Calculated properties

compound	system	theory	remark	result
amorphous In-Ga oxide (In:Ga = 1:5)	O atom (bonded to 1 In and 2 Ga; 2.67 Å from the defect) at interstitial H (charge +1; as a hydroxyl; nearest metals Ga at 2.2 Å, Ga at 2.5 Å, In at 2.6 Å, Ga at 2.8 Å and Ga at 3.0 Å)	r²SCAN	such values missed their lab check; a learned potential made the glass	¹⁷O C_Q 4.46 MHz; quadrupolar asymmetry 0.55
amorphous ternary oxide containing gallium and zinc in a mole ratio of 1 to 5	O atom (bonded to 1 Ga and 3 Zn; to 1 Ga and 2 Zn without the defect; 3.69 Å from the defect) at an O vacancy (charge 0; the missing O was bonded to 1 Ga and 3 Zn; nearest metals Ga at 1.4 Å, Zn at 1.7 Å, Zn at 2.0 Å, Zn at 2.3 Å and Zn at 3.4 Å)	LAK on r²SCAN geometries	such values missed their lab check; a learned potential made the glass	¹⁷O C_Q -1.03 MHz
amorphous ternary oxide containing gallium and zinc in a mole ratio of 1 to 2	O atom (bonded to 1 Ga and 2 Zn; 2.79 Å from the defect) at an O vacancy holding one H (charge -1; as H on metal; the missing O was bonded to 1 Ga and 2 Zn; nearest metals Zn at 1.5 Å, Ga at 1.6 Å, Zn at 1.9 Å, Ga at 3.2 Å and Zn at 3.2 Å)	LAK on r²SCAN geometries	such values missed their lab check; a learned potential made the glass; metals trap two of the electrons, and in HSE06 such forms are almost never as stable as charge +1; the sign means little, as η is near 1	¹⁷O C_Q 3.83 MHz
amorphous ternary oxide containing gallium and zinc in a mole ratio of 1 to 1	O atom (bonded to 3 Ga at 1.84 to 1.93 Å), no defects, quench #4	LAK on r²SCAN geometries	such values missed their lab check; a learned potential made the glass	¹⁷O C_Q 5.56 MHz
amorphous ternary oxide containing gallium and zinc in a mole ratio of 2 to 1	O atom (bonded to 2 Ga and 1 Zn; 3.02 Å from the defect) at an O vacancy (charge +2; the missing O was bonded to 2 Ga and 2 Zn; nearest metals Ga at 2.2 Å, Zn at 2.4 Å, Ga at 2.4 Å, Zn at 2.7 Å and Zn at 2.8 Å)	HSE06 on r²SCAN geometries	such values missed their lab check; a learned potential made the glass	¹⁷O C_Q 5.48 MHz
amorphous ternary oxide containing indium and zinc in a mole ratio of 2 to 1	O atom (bonded to 2 In and 2 Zn; to 2 In and 1 Zn without the defect; 3.12 Å from the defect) at interstitial H (charge -1; as H on metal; nearest metals Zn at 1.6 Å, Zn at 2.2 Å, Zn at 2.7 Å, In at 2.8 Å and Zn at 3.0 Å)	LAK on r²SCAN geometries	such values missed their lab check; a learned potential made the glass; usually not the lowest form at this charge; includes a lasting rearrangement of the glass	¹⁷O C_Q 3.57 MHz
a-In–Ga–Zn–O with cation ratio In:Ga:Zn = 3:2:1	O atom (neighbours Ga at 1.83 Å (which has 4 O), Zn at 2.07 Å (5 O), In at 2.20 Å (6 O), Ga at 2.32 Å (5 O); 2.97 Å from the defect) at interstitial H (charge -1; as H on metal; nearest metals Ga at 1.6 Å, Ga at 2.9 Å, In at 3.0 Å, Zn at 3.5 Å and Ga at 3.5 Å)	r²SCAN	such values missed their lab check; a learned potential made the glass; usually not the lowest form at this charge	¹⁷O C_Q -2.56 MHz; quadrupolar asymmetry 0.10
a-In–Ga–Zn–O with cation ratio In:Ga:Zn = 2:1:3	O atom (bonded to 1 In, 1 Ga and 2 Zn; 2.85 Å from the defect) at an O vacancy holding one H (charge +1; as H on metal; the missing O was bonded to 2 In and 1 Ga; nearest metals In at 2.1 Å, In at 2.3 Å, Ga at 2.7 Å, Zn at 3.0 Å and Ga at 3.2 Å)	LAK on r²SCAN geometries	such values missed their lab check; a learned potential made the glass; includes a lasting rearrangement of the glass; the sign means little, as η is near 1	¹⁷O C_Q 2.01 MHz
a-In–Ga–Zn–O with cation ratio In:Ga:Zn = 2:3:1	O atom (bonded to 1 Ga and 3 Zn; 3.02 Å from the defect) at interstitial H (charge -1; as a hydroxyl; nearest metals Zn at 2.3 Å, Zn at 2.4 Å, Ga at 2.5 Å, Ga at 2.6 Å and Zn at 2.7 Å)	HSE06 on r²SCAN geometries	such values missed their lab check; a learned potential made the glass; metals trap two of the electrons, and in HSE06 such forms are almost never as stable as charge +1	¹⁷O C_Q -2.25 MHz
amorphous Ga-Zn oxide (Ga:Zn = 5:1)	O atom (bonded to 3 Ga; 3.41 Å from the defect) at interstitial H (charge -1; as H on metal; nearest metals Ga at 1.5 Å, Zn at 2.1 Å, Ga at 2.5 Å, Ga at 2.8 Å and Ga at 2.9 Å)	HSE06 on r²SCAN geometries	such values missed their lab check; a learned potential made the glass; usually not the lowest form at this charge	¹⁷O C_Q 3.68 MHz
amorphous ternary oxide containing indium and gallium in a mole ratio of 1 to 2	O atom (bonded to 2 In and 2 Ga; to 1 In and 2 Ga without the defect; 3.24 Å from the defect) at an O vacancy (charge 0; the missing O was bonded to 2 In and 1 Ga; nearest metals Ga at 1.6 Å, In at 1.7 Å, In at 2.7 Å, In at 2.9 Å and Ga at 3.4 Å)	LAK on r²SCAN geometries	such values missed their lab check; a learned potential made the glass; the sign means little, as η is near 1	¹⁷O C_Q -2.91 MHz
a-In–Ga–Zn–O with cation ratio In:Ga:Zn = 1:4:1	O atom (bonded to 1 In, 1 Ga and 1 Zn; 2.90 Å from the defect) at interstitial H (charge -1; as H on metal; nearest metals Ga at 1.7 Å, Zn at 1.9 Å, Ga at 2.5 Å, Ga at 2.6 Å and Ga at 3.2 Å)	LAK on r²SCAN geometries	such values missed their lab check; a learned potential made the glass; usually not the lowest form at this charge	¹⁷O C_Q 3.91 MHz
a-In–Ga–Zn–O with cation ratio In:Ga:Zn = 1:2:1	O atom (bonded to 1 In and 2 Ga; to 2 In and 1 Ga without the defect; 3.23 Å from the defect) at an O vacancy (charge +2; the missing O was bonded to 2 In, 1 Ga and 1 Zn; nearest metals Ga at 2.1 Å, In at 2.3 Å, Zn at 2.6 Å, In at 3.1 Å and Zn at 3.3 Å)	HSE06 on r²SCAN geometries	such values missed their lab check; a learned potential made the glass	¹⁷O C_Q -4.97 MHz
amorphous In-Zn oxide (In:Zn = 5:1)	O atom (of a hydroxyl; neighbours In at 2.17 Å (which has 5 O), In at 2.25 Å (6 O), In at 2.28 Å (6 O); H at 0.995 Å; 0.99 Å from the defect) at interstitial H (charge -1; as a hydroxyl; nearest metals In at 2.6 Å, In at 2.6 Å, In at 2.7 Å, Zn at 2.9 Å and In at 2.9 Å)	HSE06 on r²SCAN geometries	such values missed their lab check; a learned potential made the glass; it may ionize in a larger cell; metals trap two of the electrons, and in HSE06 such forms are almost never as stable as charge +1; includes a lasting rearrangement of the glass	¹⁷O C_Q -4.87 MHz; quadrupolar asymmetry 0.74
a-In–Ga–Zn–O with cation ratio In:Ga:Zn = 1:3:2	O atom (bonded to 2 Ga and 2 Zn; 3.01 Å from the defect) at an O vacancy holding one H (charge -1; as H on metal; the missing O was bonded to 2 Ga and 1 Zn; nearest metals Ga at 1.5 Å, Ga at 1.6 Å, Zn at 2.0 Å, Ga at 3.5 Å and Zn at 3.5 Å)	HSE06 on r²SCAN geometries	such values missed their lab check; a learned potential made the glass; metals trap two of the electrons, and in HSE06 such forms are almost never as stable as charge +1	¹⁷O C_Q -2.36 MHz
amorphous ternary oxide containing indium and gallium in a mole ratio of 1 to 1	O atom (bonded to 3 In and 1 Ga; 3.98 Å from the defect) at interstitial H (charge +1; as a hydroxyl; nearest metals In at 2.7 Å, In at 2.7 Å, In at 2.8 Å, Ga at 3.0 Å and Ga at 3.4 Å)	HSE06 on r²SCAN geometries	such values missed their lab check; a learned potential made the glass	¹⁷O C_Q -2.62 MHz